DFT results

| Compound | Symmetry | System | Theory | Result |
|---|---|---|---|---|
| CoSi3P3 | P21 | (100) surface, ending in half a plane of Si over 2 P, Si and Si and, on the other side, ending in half a plane of Si over P | DFT-r2SCAN | mean specific surface energy 1.48 J/m^2; mean tensile surface stress τ (in-plane average) 0.7 N/m |
| tetragonal Cr3PdN (chromium palladium nitride) | #115 | (001) face, top layer Cr, then N and, on the other side, top layer CrPd, then Cr | DFT-r2SCAN | mean specific surface energy 1.75 J/m^2; mean tensile surface stress τ (in-plane average) 1.4 N/m |
| quadruple perovskite SrCu3Fe4O12 | Im-3 | (211) surface, ending in O over O and, on the other side, ending in O over O and SrCuFe2 | DFT-r2SCAN | mean specific surface energy 1.22 J/m^2; mean tensile surface stress τ (in-plane average) 0.3 N/m |
| (11-20) hexagonal intermetallic CaPd2Al3 surface | #191 | top layer Ca3Pd2Al, then 2 Al and, on the other side, top layer 2 Al, then Al | DFT-r2SCAN | mean specific surface energy 1.33 J/m^2; mean tensile surface stress τ (in-plane average) 1.0 N/m |
| monoclinic Bi2GaO5 (bismuth gallium oxide) | #15 | (100) face, top layer O, then Bi | DFT-r2SCAN | mean specific surface energy 0.58 J/m^2; mean tensile surface stress τ (in-plane average) 0.7 N/m |
| Hg2CdSe3 | Cc | (110) surface, ending in Hg over Se, Hg, Se and Cd and, on the other side, ending in Se over Hg, Se, Hg, Se and Cd | r2SCAN+rVV10 | mean specific surface energy 0.43 J/m^2; mean tensile surface stress τ (in-plane average) 0.1 N/m |
| (001) monoclinic B4C surface | #8 | top layer 2 B, then 2 B, 2 B and B and, on the other side, top layer 2 B, then BC | DFT-r2SCAN | mean specific surface energy 3.87 J/m^2; mean tensile surface stress τ (in-plane average) 1.2 N/m |
| rhombohedral Sc3AlO6 (scandium aluminum oxide) | #148 | (10-11) face, top layer half a plane of Sc, then O and O and, on the other side, top layer half a plane of Sc, then O and ScO2 | DFT-r2SCAN | mean specific surface energy 1.68 J/m^2; filled surface-state level above E_v 0.81 eV; E_CBM − E_SS (lowest unoccupied surface state) 0.50 eV; mean tensile surface stress τ (in-plane average) 1.7 N/m |